Computed values

| Compound | Space group | Case | Functional | Workfunction [eV] |
|---|---|---|---|---|
| La3Zn2Al | P4/mmm | (110) surface, 10.4 Å film | DFT-PBEsol | 2.9 |